Compound  Symmetry  System  Functional  Remark  Result
hydrogen interstitial (H_i) in a-In-Ga-Zn-O with In:Ga:Zn = 5:1:6  -  charge -1, with H bonded to Zn at 1.71 Å, In at 1.87 Å, Zn at 2.17 Å, and 2.62 Å from the nearest O  r²SCAN  a learned potential made the glass; this method's wavenumbers just missed their lab check  highest hydrogen mode frequency, harmonic 1639 1/cm; Bader charge of H -0.46 e
amorphous Ga-Zn oxide (Ga:Zn = 5:1)  -  O atom (bonded to 2 Ga and 1 Zn; 2.69 Å from the defect) at interstitial H (charge -1; as a hydroxyl; nearest metals Ga at 2.5 Å, Ga at 2.6 Å, Ga at 2.6 Å, Ga at 2.7 Å and Ga at 2.8 Å)  r²SCAN  not checked against measurements; a learned potential made the glass; metals trap two of the electrons, and in HSE06 such forms are almost never as stable as charge +1; without the cell's charged background, about 0.2 eV higher per unit of positive charge; with the core hole its sign may differ  ΔE_B(O 1s, initial state) with respect to the pristine-film O average -0.14 eV; initial-state oxygen 1s core-electron binding energy minus that of the same atom without the defect -0.23 eV
the reaction Al(N(CH3)2)2(iPr-amd)* → Al(N(CH3)2)(iPr-amd)* + N(CH3)2* on Al-terminated θ-CuAl2(001)  -  iPr-amd: N,N'-diisopropylacetamidinate  rev-vdW-DF2  this method missed its lab check  energy barrier for the surface reaction from the adsorbed initial state 0.69 eV; TS energy vs. gas-phase reactant -1.53 eV
HfO2  Pca2_1, no. 29  pair made of Mg substituting for Hf and H in an interstitial position (Mg_Hf–H_i), in its lowest form at each charge  HSE  the pair may not be bound; not checked against measurements  min eig(P_ij), elastic dipole tensor, q = -3, E_F − E_VBM = 0 (positive for expansion) 0.9 eV; elastic dipole P_mid (intermediate eigenvalue, positive for outward expansion of the crystal), charge -3, E_F = VBM 12.3 eV; most positive principal value of the elastic dipole tensor for charge state -3, Fermi level pinned at the VBM (positive for an expansive defect) 15.2 eV